IrPS (space group P21/c)
functional: r²SCAN shifted to the HSE06 gap
refractive index at long wavelengths: 3.45
electronic permittivity: 11.9
refractive index at 589 nm: 3.83
birefringence at long wavelengths: 0.037
birefringence at 589 nm: 0.137
onset of direct absorption at 1 per μm: 2.53 eV

C10H6O4N4 (space group Fmmm)
functional: r²SCAN+rVV10 shifted to the HSE06 gap
refractive index at long wavelengths: 1.92
electronic permittivity: 3.70
refractive index at 589 nm: 2.03
birefringence at long wavelengths: 0.596
birefringence at 589 nm: 0.706
Abbe number: 9.6

monoclinic CaVSi2O7 (space group C2)
functional: r²SCAN+U shifted to the HSE06 gap
refractive index at long wavelengths: 1.87
electronic permittivity: 3.50
refractive index at 589 nm: 1.92
birefringence at long wavelengths: 0.118
birefringence at 589 nm: 0.143
Abbe number: 21

triclinic C13H10BrNO2 (space group P-1)
functional: r²SCAN+rVV10 shifted to the HSE06 gap
refractive index at long wavelengths: 1.89
electronic permittivity: 3.58
refractive index at 589 nm: 2.00
birefringence at long wavelengths: 0.607
birefringence at 589 nm: 0.755
Abbe number: 9.8